Calculated properties

## V5Al2 (C2/m), (100) surface, 4.6 Å film
r2SCAN meta-GGA results
electronic DOS in a window of about ±0.2 eV centered on the Fermi energy: 1.109 states/eV per atom

## Ti2AlO5(001) slab (Cmcm), film thickness 14.5 Å
r2SCAN+D3(BJ) results
electronic DOS in a window of about ±0.2 eV centered on the Fermi energy: 0.522 states/eV per atom

## BaMg3(110) slab (Fm-3m), film thickness 22.0 Å
N12-SX results
electronic DOS in a window of about ±0.2 eV centered on the Fermi energy: 0.490 states/eV per atom

## Ag3In (I4/mmm), (100) surface, 8.3 Å film
DFT (PBEsol) results
remark: doubtful
electronic DOS in a window of about ±0.2 eV centered on the Fermi energy: 0.314 states/eV per atom

## NbMnAs (P-62m)
HSE12s results
remark: not the ground state
electronic DOS in a window of about ±0.2 eV centered on the Fermi energy: 0.352 states/eV per atom
spin polarization ratio near the Fermi energy: -0.12 %
max. atomic spin moment ms: 3.933 Bohr magnetons

## Rh2CuAl8(010) slab (C2/m), film thickness 13.6 Å
DFT (PBEsol) results
electronic DOS in a window of about ±0.2 eV centered on the Fermi energy: 0.291 states/eV per atom

## NiAs-type titanium monoselenide(11-20) slab (P63/mmc), film thickness 8.4 Å
r2SCAN+SOC results
electronic DOS in a window of about ±0.2 eV centered on the Fermi energy: 0.772 states/eV per atom

## ordered TiIn0.5Ga0.5(110) slab (P4/mmm), film thickness 4.1 Å
DFT (PBEsol) results
electronic DOS in a window of about ±0.2 eV centered on the Fermi energy: 2.295 states/eV per atom

## FeCoSi(010) slab (Pnma), film thickness 7.4 Å
r2SCAN meta-GGA results
electronic DOS in a window of about ±0.2 eV centered on the Fermi energy: 0.447 states/eV per atom
spin polarization ratio near the Fermi energy: -32.71 %
max. atomic spin moment ms: 2.769 Bohr magnetons

## CoPtSi (F-43m)
DFT (PBEsol) results
electronic DOS in a window of about ±0.2 eV centered on the Fermi energy: 0.508 states/eV per atom
average electron speed at the Fermi level: 5.722 10⁵ m/s
G_VRH: 79.00 GPa
VRH Young's modulus: 211.8 GPa
elastic constant C11: 375.9 GPa
elastic constant C12: 144.8 GPa

## ZrNbNiP (P21/m), (010) surface, 8.9 Å film
TM results
electronic DOS in a window of about ±0.2 eV centered on the Fermi energy: 0.980 states/eV per atom

## Ti2NiZn5(100) slab (I4/mmm), film thickness 7.7 Å
r2SCAN meta-GGA results
electronic DOS in a window of about ±0.2 eV centered on the Fermi energy: 0.508 states/eV per atom
spin polarization ratio near the Fermi energy: 12.77 %
max. atomic spin moment ms: 1.287 Bohr magnetons

## Ti3Ir2Ge3 (P-62m)
optB88-vdW results
electronic DOS in a window of about ±0.2 eV centered on the Fermi energy: 0.748 states/eV per atom

## TbPt2In(10-10) slab (P63/mmc), film thickness 3.9 Å
DFT (PBEsol) results
electronic DOS in a window of about ±0.2 eV centered on the Fermi energy: 2.493 states/eV per atom
spin polarization ratio near the Fermi energy: -80.08 %
max. atomic spin moment ms: 5.734 Bohr magnetons

## LaInO(100) slab (P4/nmm), film thickness 10.1 Å
r2SCAN meta-GGA results
electronic DOS in a window of about ±0.2 eV centered on the Fermi energy: 0.207 states/eV per atom

## ScZr3Ru4 (R-3m), (10-10) surface, 6.6 Å film
DFT (PBEsol) results
electronic DOS in a window of about ±0.2 eV centered on the Fermi energy: 0.774 states/eV per atom